Calculated properties

Task: estimate the DFT-HSE06 result for a V_O + NH complex near the a-HfO2/a-SiO2 interface (a-HfO2 side of interface 1, d = 1.2 Å) (remark: one site in one model; a metastable level; the passivant doesn't stay bonded at the defect; the defect moves or rebonds away from this site; includes a wider rearrangement of the stack; an unsure charge correction; this method missed its lab check).
Answer: thermodynamic transition level ε(+4/+3) relative to the valence band maximum of amorphous HfO2 1.98 eV

Task: estimate the DFT-r2SCAN result for oxygen vacancy near the a-HfO2/a-Al2O3 interface (a-HfO2 side of interface 1, d = 1.9 Å) (remark: one site in one model; a metastable level in HSE06; the glass itself may hold the carrier; the same calculation in HSE06 missed its lab check).
Answer: thermodynamic transition level ε(0/-1) relative to the valence band maximum of amorphous HfO2 3.51 eV and thermodynamic transition level ε(-1/-2) relative to the valence band maximum of amorphous HfO2 3.74 eV